Relaxed structures from a DFT study of SiH2I2 adsorbed on GaN(0001), with NH2 on three in four of the top Ga atoms and NH3 on the rest

They can include metastable forms and reference structures, such as a clean host or a free molecule. Learned potentials proposed many of the starting structures, and made any amorphous part.

A slab (Ga48H38I2N60Si), relaxed in r2SCAN+rVV10 with the first 57 atoms held:
149
Lattice="11.0056 0 0 -5.5028 9.5311 0 0 0 33" pbc="T T F"
H 1.828 0.011 5
H -0.904 1.588 5
H 1.828 3.165 5
H 7.331 3.188 5
H 4.598 4.766 5
H 7.33 6.342 5
H 1.827 6.365 5
H -0.904 7.942 5
H 1.828 9.52 5
N 7.339 0.003 6.02
N 4.586 1.588 5.954
N 10.085 1.588 6.02
N 1.836 3.18 6.02
N 7.339 3.174 6.02
N -0.917 4.766 5.954
N 4.582 4.766 6.02
N -3.667 6.357 6.02
N 1.836 6.351 6.02
N -0.921 7.942 6.02
N 4.586 7.943 5.954
N -3.667 9.528 6.02
Ga 3.708 0.068 6.603
Ga 0.917 1.588 6.64
Ga 6.341 1.589 6.604
Ga 3.708 3.109 6.603
Ga -1.795 3.245 6.604
Ga 0.839 4.766 6.603
Ga 6.42 4.766 6.64
Ga -1.795 6.286 6.603
Ga 3.708 6.422 6.603
Ga 0.917 7.943 6.64
Ga 6.342 7.943 6.603
Ga 3.708 9.463 6.604
N 3.668 0 8.56
N 9.171 0 8.56
N 0.917 1.589 8.56
N 6.42 1.589 8.56
N -1.834 3.177 8.56
N 3.668 3.177 8.56
N 0.917 4.766 8.56
N 6.42 4.766 8.56
N -1.834 6.354 8.56
N 3.668 6.354 8.56
N -4.586 7.943 8.56
N 0.917 7.943 8.56
Ga 1.834 0 9.198
Ga 7.337 0 9.198
Ga -0.917 1.589 9.198
Ga 4.586 1.589 9.198
Ga 1.834 3.177 9.198
Ga 7.337 3.177 9.198
Ga -0.917 4.766 9.198
Ga 4.586 4.766 9.198
Ga -3.668 6.354 9.198
Ga 1.834 6.354 9.198
Ga -0.917 7.943 9.198
Ga 4.586 7.943 9.198
N 1.836 0.003 11.145
N -0.912 1.586 11.138
N 4.586 1.587 11.146
N 1.83 3.172 11.136
N 7.337 3.183 11.137
N -0.919 4.766 11.146
N 4.593 4.765 11.137
N 1.832 6.359 11.136
N 7.333 6.354 11.145
N -0.916 7.94 11.144
N 4.587 7.944 11.146
N 1.829 9.528 11.137
Ga 9.165 0.004 11.781
Ga 0.917 1.587 11.805
Ga 6.427 1.593 11.781
Ga 3.664 3.183 11.777
Ga 9.171 3.169 11.782
Ga 0.923 4.766 11.777
Ga 6.421 4.766 11.805
Ga 3.667 6.349 11.777
Ga -1.84 6.355 11.791
Ga -4.581 7.947 11.793
Ga 0.916 7.943 11.801
Ga -1.833 9.526 11.792
N 9.156 0.005 13.722
N 0.918 1.587 13.744
N 6.431 1.601 13.722
N 3.662 3.186 13.715
N 9.175 3.161 13.724
N 0.927 4.767 13.715
N 6.423 4.767 13.745
N -1.846 6.349 13.744
N 3.666 6.346 13.715
N 0.915 7.942 13.739
N -4.584 7.955 13.747
N -1.825 9.524 13.746
Ga 4.591 1.603 14.285
Ga -0.909 4.753 14.286
Ga 4.571 7.943 14.287
Ga 1.845 0.014 14.408
Ga 7.321 0.003 14.392
Ga 10.094 1.576 14.399
Ga 1.832 3.18 14.394
Ga 7.347 3.187 14.401
Ga 4.586 4.763 14.393
Ga 1.838 6.355 14.39
Ga 7.32 6.356 14.407
Ga -0.91 7.925 14.402
N 7.174 0.053 16.305
N 1.985 0.167 16.31
N 10.118 1.41 16.311
N 4.649 1.708 16.271
N 1.737 3.199 16.308
N 7.481 3.283 16.315
N -0.858 4.659 16.278
N 4.619 4.674 16.306
N 1.891 6.432 16.305
N 7.119 6.409 16.31
N -0.845 7.726 16.304
N 4.466 7.944 16.28
H 4.699 2.712 16.533
H -0.01 4.12 16.541
H 3.575 7.484 16.546
H 5.483 1.191 16.592
H 1.847 2.22 16.586
H -1.725 4.186 16.585
H 5.411 5.259 16.588
H 0.978 6.813 16.57
H 1.675 8.626 16.644
H 4.495 8.931 16.59
H 8.022 0.444 16.707
H 3.795 1.3 16.657
H -0.061 1.876 16.675
H 9.353 1.939 16.719
H 7.39 2.357 16.725
H 2.562 3.644 16.699
H 6.672 3.777 16.682
H 3.819 5.161 16.701
H 1.874 5.494 16.696
H -0.792 5.609 16.651
H -3.653 7.312 16.704
H 5.254 7.406 16.651
H -1.743 7.487 16.707
H -2.846 9.061 16.721
H 1.116 0.09 16.829
H 7.619 5.697 16.832
H -0.483 8.525 16.812
H 1.325 7.773 18.791
I 4.31 0.038 19.746
I 8.254 0.948 19.847
Si 1.087 8.698 19.917
H 1.203 8.02 21.223

A slab (Ga48H38I2N60Si), relaxed in r2SCAN+rVV10 with the first 57 atoms held:
149
Lattice="11.0056 0 0 -5.5028 9.5311 0 0 0 33" pbc="T T F"
H 1.828 0.011 5
H -0.904 1.588 5
H 1.828 3.165 5
H 7.331 3.188 5
H 4.598 4.766 5
H 7.33 6.342 5
H 1.827 6.365 5
H -0.904 7.942 5
H 1.828 9.52 5
N 7.339 0.003 6.02
N 4.586 1.588 5.954
N 10.085 1.588 6.02
N 1.836 3.18 6.02
N 7.339 3.174 6.02
N -0.917 4.766 5.954
N 4.582 4.766 6.02
N -3.667 6.357 6.02
N 1.836 6.351 6.02
N -0.921 7.942 6.02
N 4.586 7.943 5.954
N -3.667 9.528 6.02
Ga 3.708 0.068 6.603
Ga 0.917 1.588 6.64
Ga 6.341 1.589 6.604
Ga 3.708 3.109 6.603
Ga -1.795 3.245 6.604
Ga 0.839 4.766 6.603
Ga 6.42 4.766 6.64
Ga -1.795 6.286 6.603
Ga 3.708 6.422 6.603
Ga 0.917 7.943 6.64
Ga 6.342 7.943 6.603
Ga 3.708 9.463 6.604
N 3.668 0 8.56
N 9.171 0 8.56
N 0.917 1.589 8.56
N 6.42 1.589 8.56
N -1.834 3.177 8.56
N 3.668 3.177 8.56
N 0.917 4.766 8.56
N 6.42 4.766 8.56
N -1.834 6.354 8.56
N 3.668 6.354 8.56
N -4.586 7.943 8.56
N 0.917 7.943 8.56
Ga 1.834 0 9.198
Ga 7.337 0 9.198
Ga -0.917 1.589 9.198
Ga 4.586 1.589 9.198
Ga 1.834 3.177 9.198
Ga 7.337 3.177 9.198
Ga -0.917 4.766 9.198
Ga 4.586 4.766 9.198
Ga -3.668 6.354 9.198
Ga 1.834 6.354 9.198
Ga -0.917 7.943 9.198
Ga 4.586 7.943 9.198
N 1.836 0.004 11.145
N -0.911 1.586 11.137
N 4.585 1.586 11.146
N 1.83 3.172 11.136
N 7.337 3.183 11.136
N -0.919 4.766 11.146
N 4.592 4.764 11.136
N 1.832 6.36 11.136
N 7.334 6.354 11.144
N -0.916 7.94 11.144
N 4.587 7.944 11.145
N 1.829 9.528 11.137
Ga 9.165 0.004 11.78
Ga 0.917 1.588 11.805
Ga 6.427 1.593 11.781
Ga 3.664 3.182 11.777
Ga 9.171 3.168 11.78
Ga 0.923 4.766 11.776
Ga 6.421 4.766 11.802
Ga 3.667 6.349 11.776
Ga -1.839 6.356 11.791
Ga -4.582 7.947 11.79
Ga 0.916 7.944 11.803
Ga -1.833 9.526 11.793
N 9.158 0.005 13.721
N 0.918 1.587 13.745
N 6.431 1.601 13.721
N 3.662 3.184 13.716
N 9.174 3.16 13.721
N 0.927 4.767 13.714
N 6.421 4.766 13.74
N 3.666 6.345 13.713
N -1.845 6.351 13.745
N 0.914 7.944 13.742
N -4.585 7.956 13.743
N -1.825 9.523 13.748
Ga 4.592 1.602 14.287
Ga -0.91 4.753 14.281
Ga 4.571 7.942 14.285
Ga 1.845 0.014 14.408
Ga 7.325 0.004 14.393
Ga 10.093 1.575 14.399
Ga 1.832 3.18 14.395
Ga 7.345 3.188 14.398
Ga 4.585 4.762 14.393
Ga 1.838 6.356 14.388
Ga 7.318 6.356 14.4
Ga -0.91 7.926 14.409
N 7.189 0.085 16.303
N 1.986 0.163 16.311
N 10.103 1.419 16.313
N 4.647 1.695 16.279
N 1.741 3.203 16.31
N 7.48 3.274 16.312
N -0.857 4.659 16.271
N 4.614 4.671 16.306
N 1.908 6.423 16.302
N 7.113 6.4 16.299
N -0.845 7.727 16.313
N 4.463 7.939 16.277
H 4.691 2.7 16.541
H -0.008 4.12 16.535
H 3.572 7.475 16.539
H 5.49 1.183 16.59
H 1.842 2.225 16.592
H -1.722 4.188 16.587
H 5.41 5.25 16.587
H -0.789 5.609 16.643
H 1.011 6.827 16.585
H 5.252 7.402 16.648
H 4.488 8.923 16.592
H 8.056 0.444 16.694
H 3.791 1.28 16.655
H -0.065 1.863 16.68
H 9.352 1.984 16.703
H 7.367 2.34 16.699
H 2.575 3.64 16.693
H 6.68 3.779 16.683
H 3.818 5.171 16.693
H 1.867 5.479 16.677
H -3.648 7.298 16.7
H -1.735 7.472 16.725
H 1.634 8.675 16.683
H -2.852 9.045 16.713
H 1.119 0.085 16.831
H 7.622 5.689 16.813
H -0.478 8.515 16.836
H 0.718 5.456 18.816
I -2.309 6.071 19.742
I 0.903 8.514 19.845
Si 0.124 6.21 19.938
H 0.5 5.641 21.247

A slab (Ga48H38I2N60Si), relaxed in r2SCAN+rVV10 with the first 57 atoms held:
149
Lattice="11.0056 0 0 -5.5028 9.5311 0 0 0 33" pbc="T T F"
H 1.828 0.011 5
H -0.904 1.588 5
H 1.828 3.165 5
H 7.331 3.188 5
H 4.598 4.766 5
H 7.33 6.342 5
H 1.827 6.365 5
H -0.904 7.942 5
H 1.828 9.52 5
N 7.339 0.003 6.02
N 4.586 1.588 5.954
N 10.085 1.588 6.02
N 1.836 3.18 6.02
N 7.339 3.174 6.02
N -0.917 4.766 5.954
N 4.582 4.766 6.02
N -3.667 6.357 6.02
N 1.836 6.351 6.02
N -0.921 7.942 6.02
N 4.586 7.943 5.954
N -3.667 9.528 6.02
Ga 3.708 0.068 6.603
Ga 0.917 1.588 6.64
Ga 6.341 1.589 6.604
Ga 3.708 3.109 6.603
Ga -1.795 3.245 6.604
Ga 0.839 4.766 6.603
Ga 6.42 4.766 6.64
Ga -1.795 6.286 6.603
Ga 3.708 6.422 6.603
Ga 0.917 7.943 6.64
Ga 6.342 7.943 6.603
Ga 3.708 9.463 6.604
N 3.668 0 8.56
N 9.171 0 8.56
N 0.917 1.589 8.56
N 6.42 1.589 8.56
N -1.834 3.177 8.56
N 3.668 3.177 8.56
N 0.917 4.766 8.56
N 6.42 4.766 8.56
N -1.834 6.354 8.56
N 3.668 6.354 8.56
N -4.586 7.943 8.56
N 0.917 7.943 8.56
Ga 1.834 0 9.198
Ga 7.337 0 9.198
Ga -0.917 1.589 9.198
Ga 4.586 1.589 9.198
Ga 1.834 3.177 9.198
Ga 7.337 3.177 9.198
Ga -0.917 4.766 9.198
Ga 4.586 4.766 9.198
Ga -3.668 6.354 9.198
Ga 1.834 6.354 9.198
Ga -0.917 7.943 9.198
Ga 4.586 7.943 9.198
N 1.836 0.003 11.144
N -0.912 1.585 11.137
N 4.586 1.587 11.146
N 1.83 3.172 11.136
N 7.337 3.183 11.137
N -0.919 4.767 11.146
N 4.592 4.765 11.136
N 1.832 6.361 11.136
N 7.334 6.354 11.144
N -0.915 7.94 11.144
N 4.587 7.944 11.146
N 1.829 9.528 11.138
Ga 9.164 0.004 11.782
Ga 0.917 1.587 11.803
Ga 6.427 1.592 11.782
Ga 3.665 3.182 11.777
Ga 9.171 3.169 11.78
Ga 0.924 4.767 11.776
Ga 6.421 4.766 11.803
Ga 3.666 6.349 11.777
Ga -1.84 6.356 11.791
Ga -4.582 7.947 11.792
Ga 0.916 7.944 11.805
Ga -1.833 9.526 11.792
N 9.155 0.004 13.723
N 0.918 1.586 13.742
N 6.432 1.6 13.724
N 3.662 3.185 13.714
N 9.176 3.161 13.721
N 0.929 4.767 13.713
N 6.422 4.767 13.742
N 3.665 6.345 13.715
N -1.845 6.351 13.745
N 0.915 7.944 13.745
N -4.584 7.954 13.745
N -1.825 9.524 13.745
Ga 4.592 1.603 14.286
Ga -0.907 4.754 14.281
Ga 4.571 7.941 14.287
Ga 1.845 0.014 14.405
Ga 7.323 0.003 14.402
Ga 10.095 1.574 14.395
Ga 1.832 3.179 14.392
Ga 7.348 3.189 14.396
Ga 4.585 4.763 14.393
Ga 1.837 6.355 14.394
Ga 7.319 6.355 14.405
Ga -0.911 7.927 14.407
N 7.181 0.079 16.316
N 1.985 0.164 16.309
N 10.098 1.419 16.311
N 4.638 1.697 16.276
N 1.731 3.192 16.306
N 7.479 3.27 16.312
N -0.846 4.654 16.268
N 4.609 4.664 16.304
N 1.899 6.432 16.307
N 7.112 6.4 16.305
N -0.852 7.732 16.309
N 4.459 7.935 16.278
H 4.681 2.703 16.537
H 0.001 4.11 16.528
H 3.564 7.473 16.537
H 5.477 1.187 16.596
H 3.779 1.283 16.646
H 1.842 2.214 16.584
H -1.71 4.184 16.583
H 5.404 5.237 16.597
H 0.998 6.828 16.587
H 4.486 8.918 16.594
H 8.046 0.444 16.706
H -0.078 1.878 16.679
H 9.336 1.983 16.681
H 7.345 2.336 16.693
H 2.552 3.642 16.701
H 6.678 3.78 16.675
H 3.812 5.157 16.697
H 1.874 5.497 16.704
H -0.776 5.596 16.656
H -3.667 7.3 16.709
H 5.244 7.394 16.651
H -1.741 7.457 16.71
H 1.639 8.663 16.685
H -2.859 9.034 16.703
H 1.115 0.087 16.825
H 7.613 5.694 16.833
H -0.498 8.524 16.834
H 9.046 2.612 18.897
I 5.966 3.07 19.793
I -1.991 5.728 19.752
Si 8.375 3.377 19.967
H 8.801 2.932 21.308

A slab (Ga48H38I2N60Si), relaxed in r2SCAN+rVV10 with the first 57 atoms held:
149
Lattice="11.0056 0 0 -5.5028 9.5311 0 0 0 33" pbc="T T F"
H 1.828 0.011 5
H -0.904 1.588 5
H 1.828 3.165 5
H 7.331 3.188 5
H 4.598 4.766 5
H 7.33 6.342 5
H 1.827 6.365 5
H -0.904 7.942 5
H 1.828 9.52 5
N 7.339 0.003 6.02
N 4.586 1.588 5.954
N 10.085 1.588 6.02
N 1.836 3.18 6.02
N 7.339 3.174 6.02
N -0.917 4.766 5.954
N 4.582 4.766 6.02
N -3.667 6.357 6.02
N 1.836 6.351 6.02
N -0.921 7.942 6.02
N 4.586 7.943 5.954
N -3.667 9.528 6.02
Ga 3.708 0.068 6.603
Ga 0.917 1.588 6.64
Ga 6.341 1.589 6.604
Ga 3.708 3.109 6.603
Ga -1.795 3.245 6.604
Ga 0.839 4.766 6.603
Ga 6.42 4.766 6.64
Ga -1.795 6.286 6.603
Ga 3.708 6.422 6.603
Ga 0.917 7.943 6.64
Ga 6.342 7.943 6.603
Ga 3.708 9.463 6.604
N 3.668 0 8.56
N 9.171 0 8.56
N 0.917 1.589 8.56
N 6.42 1.589 8.56
N -1.834 3.177 8.56
N 3.668 3.177 8.56
N 0.917 4.766 8.56
N 6.42 4.766 8.56
N -1.834 6.354 8.56
N 3.668 6.354 8.56
N -4.586 7.943 8.56
N 0.917 7.943 8.56
Ga 1.834 0 9.198
Ga 7.337 0 9.198
Ga -0.917 1.589 9.198
Ga 4.586 1.589 9.198
Ga 1.834 3.177 9.198
Ga 7.337 3.177 9.198
Ga -0.917 4.766 9.198
Ga 4.586 4.766 9.198
Ga -3.668 6.354 9.198
Ga 1.834 6.354 9.198
Ga -0.917 7.943 9.198
Ga 4.586 7.943 9.198
N 1.835 0.006 11.145
N -0.91 1.587 11.135
N 4.585 1.589 11.147
N 1.834 3.177 11.145
N 7.337 3.183 11.134
N -0.916 4.769 11.149
N 4.59 4.761 11.141
N 1.829 6.357 11.141
N 7.334 6.355 11.139
N -0.916 7.943 11.141
N 4.586 7.94 11.141
N 1.829 9.527 11.134
Ga 9.166 0.002 11.773
Ga 0.917 1.591 11.8
Ga 6.428 1.592 11.78
Ga 3.67 3.178 11.79
Ga 9.17 3.17 11.776
Ga 0.922 4.768 11.787
Ga 6.423 4.768 11.8
Ga 3.666 6.348 11.779
Ga -1.84 6.361 11.79
Ga -4.584 7.945 11.785
Ga 0.914 7.945 11.805
Ga -1.832 9.528 11.793
N 9.165 0.003 13.706
N 0.919 1.598 13.748
N 6.433 1.596 13.715
N 3.662 3.177 13.746
N 9.172 3.163 13.711
N 0.921 4.767 13.749
N 6.426 4.771 13.735
N 3.664 6.346 13.715
N -1.845 6.358 13.735
N 0.911 7.945 13.739
N -4.588 7.953 13.733
N -1.828 9.526 13.743
Ga 4.602 1.583 14.313
Ga -0.927 4.761 14.29
Ga 4.573 7.943 14.293
Ga 1.84 0.003 14.386
Ga 10.084 1.58 14.383
Ga 1.824 3.188 14.373
Ga 7.342 3.185 14.388
Ga 4.595 4.774 14.393
Ga 1.841 6.372 14.409
Ga 7.324 6.36 14.406
Ga -0.911 7.93 14.419
Ga 1.834 9.529 14.388
N 7.227 0.074 16.294
N 1.972 0.198 16.275
N 10.101 1.41 16.281
N 4.842 1.609 16.297
N 7.495 3.315 16.291
N 4.735 4.648 16.286
N -1.034 4.693 16.26
N 1.937 6.525 16.289
N 7.121 6.469 16.298
N -0.849 7.746 16.302
N 4.471 7.962 16.275
H 2.106 2.007 16.428
N 2.124 3.063 16.385
H 3.117 3.308 16.374
H 5.721 1.06 16.492
H -1.974 4.276 16.487
H 5.495 5.284 16.546
H 3.563 7.523 16.531
H 4.978 2.592 16.581
H -3.655 7.391 16.649
H 4.495 8.949 16.581
H 8.078 0.475 16.678
H -0.013 1.666 16.689
H 9.441 2.026 16.744
H 7.494 2.405 16.741
H 6.67 3.774 16.668
H -0.352 4.079 16.697
H -0.91 5.623 16.671
H 1.016 6.745 16.669
H 5.246 7.422 16.667
H 1.72 8.654 16.66
H -2.752 9.225 16.683
H 3.951 4.974 16.84
H 2.242 5.707 16.801
H -1.715 7.53 16.777
H 1.164 0.03 16.861
H 4.081 1.231 16.857
H 7.608 5.792 16.873
H -0.351 8.436 16.851
H 0.348 2.876 18.054
Si 1.669 3.539 18.193
H 2.794 4.51 18.231
I 0.324 5.4 19.548
I 2.758 1.774 19.613
